gaseous SiH2(thf), name: dihydrido(tetrahydrofuran)silicon
functional: ωB97X-D3(BJ)
zero-point energy: 3.685 eV

AlAu (P2_1/m, no. 11), r2SCAN structure, axes b < a < c
functional: LAK
product ρλ of resistivity and mean free path (constant mean free path, from the conductivity's mean over directions): 13.6 ×10⁻¹⁶ Ω m²

AlN with 25% cation-site Sc doping in the layered-hexagonal (h-BN-type) phase, layers held planar, clamped to the wurtzite phase's (0001) plane at +2% biaxial strain, one quasi-random Al36Sc12N48 cell
functional: r2SCAN+rVV10
remark: not checked against measurements
lattice constant a: 3.285 Å
lattice constant c: 4.375 Å

free-standing (0001) film of 6 cation layers cut from layered hexagonal (P63/mmc) AlN, indexed on a 3.3 × 3.3 × 4.1 Å cell, bare
functional: one-shot HSE06 on r2SCAN+rVV10 orbitals and geometries
remark: not checked against measurements
surface energy (mean of both faces): 0.9 J/m²
energy relative to the bulk wurtzite (P63mc) phase: 400.0 meV per cation
energy of the crystal that it was cut from relative to the bulk wurtzite (P63mc) phase: 227.3 meV per cation

gas-phase reaction SbH2(SH) → SbH + H2S
functional: ωB97M(2)//PBE0-D3(BJ)
remark: not checked against measurements; the products need a change of spin
activation enthalpy at 298 K (one step): 169.9 kJ/mol

N2H4 adsorbed on the (110) face of molybdenum already covered with 1.7 cyclopentadienyl ligands per square nanometer, 1.75 nm² cell
functional: rev-vdW-DF2
net Bader charge on the adsorbate: -0.03 e
work function change on adsorption: -0.46 eV
highest harmonic wavenumber of the adsorbate: 3319 cm-1

Cl at the Σ5 (210)[001] symmetric tilt grain boundary in fcc Ir, substituting on the most compressed Ir site, one solute atom per 0.83 nm²
functional: r2SCAN meta-GGA
remark: this method missed its lab check
segregation energy from a substitutional site in bulk Ir (negative if bound): -0.35 eV

amorphous indium gallium zinc oxide with an atomic ratio of In:Ga:Zn = 2:2:1, Zn atom (bonded to 4 O; to 5 O without the defect; 2.71 Å from the defect) at interstitial H (charge -1; as a hydroxyl; nearest metals Ga at 2.4 Å, In at 2.4 Å, Zn at 2.5 Å, Zn at 2.7 Å and In at 3.1 Å)
functional: r2SCAN meta-GGA
remark: not checked against measurements; a learned potential made the glass; metals trap two of the electrons, and in HSE06 such forms are almost never as stable as charge +1; includes a lasting rearrangement of the glass; without the cell's charged background, about 0.2 eV higher per unit of positive charge; with the core hole its sign may differ
initial-state Zn 1s binding-energy shift (relative to its element's mean in the defect-free film): -0.18 eV
initial-state Zn 1s binding-energy shift (relative to the same atom without the defect): -0.23 eV

β-Si3N4(10-10) with 6.8 HF/nm² adsorbed on the bare surface, removal of one surface atom as SiF4(g), 1.32 nm² cell
functional: r2SCAN+rVV10
remark: not checked against measurements; a rebuilt layer, which a real surface needn't reach; an upper bound
removal energy (at the easiest site found, with any ligands taken from the surface): 5.65 eV

CuLaSb2 (P4/nmm, no. 129), r2SCAN structure
functional: LAK
remark: without dispersion, so weakly bound layers or chains may lie too far apart
mean Fermi velocity: 9.88 ×10⁵ m/s

CuAu-I ordered InGaAs2 (P-4m2), C on As's site, In and Ga in alternate (001) planes (the real alloy is mostly random), charge -1, C2v symmetry, local vibrational mode: the 2nd highest of 3
functional: r2SCAN meta-GGA
share of the mode's kinetic energy (on the defect's C): 0.94
angle of the motion from the c axis (for the defect's C): 0 degrees

gas-phase ion-pair formation e⁻ + ZnMe(dmp) → ZnMe⁻ + dmp⁺ (rearranged) + e⁻, dmp: 3-dimethylaminopropyl
functional: B2GP-PLYP-D3(BJ)//ωB97X-D3(BJ)
remark: not checked against measurements
thermochemical threshold energy at 0 K: 7.45 eV